First-principles data

We ran PET-OMat-S (machine-learned potential) on TiNi3Al2 (P-3m1) (remark: without LO-TO splitting) and found that its top optical phonon is 314 cm-1.
We ran DFT (PBEsol) on a neutral Sb vacancy in Ga4P2AsSb (I-4) (32-atom cell) (remark: doubtful) and found that its net spin moment of the cell is 0.399 μB and its largest spin moment on one atom is 0.048 μB.